Compound	Space group	Method	Result
PdCrO4	Cmmm	DFT-r2SCAN	hole effective mass along the c axis 0.82 m₀; hole eff. mass (b direction) 1.2 m₀; m*h,a 2.2 m₀
CaTi3O7	Pnma	DFT-r2SCAN	hole effective mass along the c axis 2.2 m₀; hole eff. mass (b direction) 7.7 m₀; m*h,a 22 m₀
CaY2Po4	P2/m	r²SCAN+rVV10	hole eff. mass (b direction) 0.28 m₀; m*h,a 0.36 m₀; hole effective mass perpendicular to the ab plane 0.78 m₀
Ca2PbUO6	R3	DFT-r2SCAN	mh* (ab plane) 4.2 m₀; hole effective mass along the c axis 2.0 m₀
C36H26Cl2N2O8	P-1	r²SCAN+rVV10	effective hole mass along a direction 2° from the a axis 1.1 m₀; effective mass of holes in a direction inclined at 12° to [11−1] 16 m₀; effective mass of holes in a direction inclined at 22° to [111] 46 m₀
Cu(IO3)2 (copper iodate)	P2_1/m	r²SCAN+rVV10	m*h,a 4.0 m₀; hole eff. mass (b direction) 6.1 m₀
Ag2GeF6	P21/c	DFT-r2SCAN	hole effective mass at 8° from the normal to the ab plane 6.0 m₀; hole eff. mass (b direction) 14 m₀; effective hole mass along a direction 8° from the a axis 40 m₀
Tl3La2UTe6	C2/m	r²SCAN+rVV10	effective hole mass along a direction 4° from the a axis 13 m₀; hole eff. mass (b direction) 16 m₀; hole effective mass at 4° from the normal to the ab plane 35 m₀
IrBr3 (iridium tribromide)	C2/m	r²SCAN+rVV10	effective hole mass along a direction 10° from the a axis 1.1 m₀; hole eff. mass (b direction) 1.6 m₀; hole effective mass at 10° from the normal to the ab plane 2.7 m₀
SI2O6 (iodosyl sulfate)	C2/c	r²SCAN+rVV10	effective hole mass along a direction tilted 5° from the c axis 1.3 m₀; hole eff. mass (b direction) 1.6 m₀; mh* (5° from a*) 2.5 m₀
Y2O(CN2)2	C2/c	DFT-r2SCAN	mh* (6° from a*) 1.2 m₀; effective hole mass along a direction tilted 6° from the c axis 1.7 m₀; hole eff. mass (b direction) 6.2 m₀
eight-layer shifted hexagonal perovskite Ba8CoNb6O24	-	r²SCAN+U	mh* (ab plane) 4.6 m₀